Computed values

When SrPt2Au3 (P6/mmm) is calculated with DFT (r2SCAN), the permittivity at 633 nm (ε1) is -4.2 and the permittivity at 633 nm (ε2) is 14.
When MgPd3B (Cm) is calculated with DFT (r2SCAN), the absorption of a small sphere in water (400 to 700 nm) is 19 μm²/μm³ and the absorption of a small sphere in water (700 to 1350 nm) is 5.8 μm²/μm³.
We ran DFT (r2SCAN) on Ti3Bi (P21/m) and found that its electrons per atom (filled shells, Ti 3d) is 3.0, its band centre from the Fermi level (filled shells, Ti 3d) is -1.38 eV, its electrons per atom (filled shells, Bi 6s) is 1.6, its band centre from the Fermi level (filled shells, Bi 6s) is -12.14 eV, its electrons per atom (filled shells, Bi 6p) is 3.8 and its band centre from the Fermi level (filled shells, Bi 6p) is -4.04 eV.
When orthorhombic NdIr2B2 (Fddd) is calculated with DFT (r2SCAN), the unscreened plasma energy of free electrons is 3.96 eV, the least unscreened plasma energy over polarisations is 3.23 eV, the lowest plasmon is 12.56 eV, the sunlight absorbed by an opaque piece is 52 %, the daylight through a 10 nm film is 35 % and the width of hyperbolic range is 0.00 eV.